Computed values

1. a free-standing (11-20) film of 10 cation layers cut from wurtzite (P63mc) AlN, with 4 H2O taken up on each face per 27 Å² cell: one-shot HSE06 on r2SCAN+rVV10 orbitals and geometries (remark: not checked against measurements) relative energy (bulk P63mc wurtzite plus free H2O at 0 K set to zero) -382.0 meV per cation